the reaction C2H2* → CHC* + H* on Al/Cu-terminated η2-CuAl(001) (axes b < c < a)
functional: optB88-vdW//rev-vdW-DF2
remark: the same calculation in rev-vdW-DF2 missed its lab check
activation barrier from the adsorbed reactant: 1.65 eV
energy of the transition state relative to the gas-phase reactant: -0.52 eV

reaction Rh(acac)(cod)* → Rh(cyclo[CH2CH2CHCHCH2CHCHCH])(acac)* + H* on Rh(111) precovered with 5.7 CO per nm², 1.57 nm² cell, acac: acetylacetonate, cod: 1,5-cyclooctadiene
functional: rev-vdW-DF2
remark: this method missed its lab check on clean surfaces' barriers
activation barrier from the adsorbed reactant: 0.69 eV
energy of the transition state less that on the clean surface, both relative to the gas: -0.21 eV

CH₃NH* → CH₃* + NH* on the Si-terminated HfSi(210) surface (b < c < a)
functional: optB88-vdW//rev-vdW-DF2
remark: the same calculation in rev-vdW-DF2 missed its lab check
activation barrier from the adsorbed reactant: 1.29 eV

dissociation of adsorbed NiCl₂ into adsorbed NiCl and Cl on CH₃CH(CH₂)CH₃-precovered Al/Ni-terminated NiAl(110) (3.2 CH₃CH(CH₂)CH₃/nm²), 0.94 nm² cell
functional: RPBE//rev-vdW-DF2
remark: it may split as it lands
activation barrier from the adsorbed reactant: 0.30 eV

reaction ScCp2* → Sc(Cp)* + (Cp)* on Sc/Si-terminated ScSi(010) (axes c < a < b)
functional: r2SCAN+rVV10//rev-vdW-DF2
remark: the same calculation in rev-vdW-DF2 missed its lab check; DFT didn't follow the whole path
activation barrier from the adsorbed reactant: 1.26 eV

reaction Ir(C2H4)2(acac)* → Ir(C2H4)(acac)* + C2H4* on Ir(100), acac: acetylacetonate
functional: rev-vdW-DF2
remark: this method missed its lab check; it probably has a faster way to split
activation barrier from the adsorbed reactant: 0.16 eV
energy of the transition state relative to the gas-phase reactant: -3.43 eV

reaction Al(acac)Cl2* → AlCl2* + acac* on Al/Cu-terminated θ-CuAl2(101), acac: acetylacetonate
functional: RPBE//rev-vdW-DF2
remark: DFT didn't follow the whole path; the reactant is unbound in this method, so this means little; the top lies below the separated reactants or products
activation barrier from the adsorbed reactant: -0.14 eV

the reaction Ti(CH3)Cl2* → Ti(CH3)Cl* + Cl* on Si-terminated C49-TiSi2(021) (axes a < c < b)
functional: RPBE//rev-vdW-DF2
remark: the surface itself rearranges; the saddle has no imaginary mode on a rigid slab; the barrier may be far too high, as the path may not begin at the reactant's lowest pose; the saddle is mainly another motion than the bond's breaking
activation barrier from the adsorbed reactant: 0.49 eV

reaction Ru(Me-amd)2(CO)2* → Ru(Me-amd)(CO)2* + Me-amd* on Ru(0001) precovered with 1.9 Me-amd per nm², 1.59 nm² cell, Me-amd: N,N'-dimethylacetamidinate
functional: r2SCAN+rVV10//rev-vdW-DF2
remark: the same calculation in rev-vdW-DF2 missed its lab check on clean surfaces' barriers
activation barrier from the adsorbed reactant: 0.41 eV
energy of the transition state relative to the gas-phase reactant: -3.82 eV

reaction Mo(CH3NCH2)(N(CH3)2)* → Mo(N(CH3)2)* + CH3NCH2* on Si-terminated Mo5Si3(110)
functional: RPBE//rev-vdW-DF2
activation barrier from the adsorbed reactant: 0.97 eV

the reaction N(CH3)2* → CH3NCH2* + H* on Si-terminated Mo3Si(110) precovered with 11.8 Si per nm², 1.35 nm² cell
functional: RPBE//rev-vdW-DF2
remark: the surface itself rearranges; the barrier may be too low, as DFT didn't follow the whole path
activation barrier from the adsorbed reactant: 1.63 eV
reverse activation barrier from the separately adsorbed products: 1.25 eV

Al(CH₃CH(CH₂)CH₃)2(CH₂CHCH₂)* → Al(CH₃CH(CH₂)CH₃)2* + CH₂CHCH₂* on Al-terminated Ni₂Al₃(10-11)
functional: rev-vdW-DF2
remark: this method missed its lab check
activation barrier from the adsorbed reactant: 0.06 eV
energy of the transition state relative to the gas-phase reactant: -2.38 eV

the reaction Ru(CO)4* → Ru(CO)3* + CO* on Ru/Si-terminated CsCl-type RuSi(110) precovered with 4.1 CO per nm², 0.97 nm² cell
functional: RPBE//rev-vdW-DF2
remark: it may split as it lands; the barrier may be too high, as the path starts above the reactants' lowest state; the saddle has no imaginary mode on a rigid slab
activation barrier from the adsorbed reactant: 0.26 eV

reaction Ru(acac)2(CO)* → Ru(acac)2* + CO* on Al/Ru-terminated RuAl(110), acac: acetylacetonate
functional: optB88-vdW//rev-vdW-DF2
remark: the same calculation in rev-vdW-DF2 missed its lab check; the barrier may be too low, as DFT didn't follow the whole path
activation barrier from the adsorbed reactant: 0.82 eV

reaction MoH2Cp2* → MoHCp2* + H* on Mo(110) precovered with 11.4 H per nm², 1.75 nm² cell
functional: r2SCAN+rVV10//rev-vdW-DF2
remark: the same calculation in rev-vdW-DF2 missed its lab check on clean surfaces' barriers; an adsorbate's ring lies on the surface, and has nearly left its metal; an adsorbed state may be short-lived
activation barrier from the adsorbed reactant: 0.16 eV

the reaction Si2Cl6* → SiCl2SiCl3* + Cl* on Co/Si-terminated CoSi(100) precovered with 3.4 CO per nm², 1.17 nm² cell
functional: optB88-vdW//rev-vdW-DF2
remark: the same calculation in rev-vdW-DF2 missed its lab check on clean surfaces' barriers
activation barrier from the adsorbed reactant: 0.08 eV
energy of the transition state less that on the clean surface, both relative to the gas: 0.53 eV

surface reaction CHCHC_ads → CHC_ads + CH_ads at the Si/Ti-terminated (0001) surface of Ti₅Si₃
functional: optB88-vdW//rev-vdW-DF2
remark: the same calculation in rev-vdW-DF2 missed its lab check; the program warned about an electronic state
activation barrier from the adsorbed reactant: 1.25 eV

reaction RhCl(CO)2* → RhCl(CO)* + CO* on Si-terminated MnP-type RhSi(011) (axes b < a < c) precovered with 7.6 I per nm², 1.58 nm² cell
functional: optB88-vdW//rev-vdW-DF2
remark: the same calculation in rev-vdW-DF2 missed its lab check on clean surfaces' barriers; the layer rearranges into a higher form than its reference, and a lower one may exist
activation barrier from the adsorbed reactant: 1.37 eV
energy of the transition state relative to the gas-phase reactant: -0.07 eV

reaction Hf(MeCp)2(NH2)* → Hf(MeCp)2(NH)* + H* on Hf/N-terminated HfN(100)
functional: rev-vdW-DF2
remark: this method missed its lab check
activation barrier from the adsorbed reactant: 1.29 eV